Simulation summary

PdAu [R-3m, rhombohedral], +2.4% biaxial strain parallel to (0001), zero out-of-plane strain by PBE => near-Fermi-level density of states (DOS, window half-width ≈ 0.2 eV) 0.680 states/eV per atom, mean Fermi speed 4.756 10⁵ m/s, strain energy E_s 18.01 meV atom⁻¹, avg. in-plane stress (+ = tension) 6.804 GPa
ScGaO3 [P63/mmc, hexagonal], -1.2% isotropic strain within the (11-20) plane by LDA => V/N 10.6 A^3/atom